Calculated properties

r²SCAN gives TaRu$_2$Be (Fm$\bar{3}$m, no. 225) (partner: MgO(001)) a W$_{ad}$ on MgO(001) (r2SCAN) of 1.99 J/m^2 and a wetting ratio on MgO(001) (r2SCAN) of 0.34.
r²SCAN gives TiV$_4$WB$_2$ (Amm2, no. 38) (partner: MgO(001), face: (0 0 1)) a W$_{ad}$ on MgO(001) (r2SCAN) of 2.18 J/m^2 and a wetting ratio on MgO(001) (r2SCAN) of 0.47.